Formula	System	Method	Remark	Segregation energy relative to a substitutional site in bulk W (negative = favorable segregation) [eV]
bcc W Σ5 (210)[001] symmetrical tilt grain boundary with Ru impurity	substituting for W 0.5 Å from the boundary plane, one solute atom per 0.90 nm²	r2SCAN	this method missed its lab check	-1.43